stannic sulfate in P21/c, No. 14 (element: H) was studied in HSE06, where its mean binding energy of H in the voids equals 0.66 eV, its swelling on filling with H equals 36.3 % and its calculated band gap once filled with H equals 5.17 eV.
Within r2SCAN, a (110) slab of Ca3InO (calcium indium oxide) in Pm-3m, No. 221 is found to have a surface energy of 0.89 J/m2.
Within r2SCAN+rVV10, CsHgBr2Cl in P4/mmm, No. 123 is found to have a volume of 32.6 Å³/atom.
Tl4Ti3S14 (thallium titanium sulfide) in C2/c, No. 15 was studied in r2SCAN+rVV10, where its volume equals 23.1 Å³/atom.
Within HSE06, Zr2O2SeS in P4/nmm is found to have a calculated band gap of 1.36 eV.
Within G0W0@r2SCAN (with r2SCAN's spin-orbit coupling added), calcium-ferrite-type CaGa2O4 is found to have a calculated least direct gap by G0W0 with spin-orbit coupling of 5.79 eV and a calculated excess of the least direct gap over the band gap by G0W0 with spin-orbit coupling of 0.13 eV.
Y6Ni16Ge7 (yttrium nickel germanide) in Fm-3m, No. 225 was studied in r2SCAN, where its density equals 7.85 g/cm³, its energy above competing phases equals 47 meV/atom, its cohesive energy equals 4.90 eV/atom and its states at Fermi level equals 0.73 per eV per atom.
Rb on Sr's site in SrAg2O2 in I41/amd was studied in a hydrogen-like model (on r2SCAN's band mass) (remark: a hydrogen-like estimate), where its dopant acceptor level above the valence-band top equals 0.03 eV and its defect's deepest level, from the nearer band edge equals 0.03 eV.
Within r2SCAN+U+rVV10, a (001) slab of CuMg2O3 (copper magnesium oxide) in P4/nmm, No. 129 is found to have a surface energy of 0.58 J/m2.
The (100) surface of Na2NbSi4O11 in I4/m was studied in r2SCAN, where its ionization energy equals 5.69 eV.
Within r2SCAN+rVV10, Cs2HgInBi2 intermetallic in Ibam, No. 72 is found to have a net moment of 0.00 μB/atom.
RbHf4Ta2N9 (rubidium hafnium tantalum nitride) in Cmcm, No. 63 was studied in r2SCAN, where its calculated least direct gap equals 2.95 eV.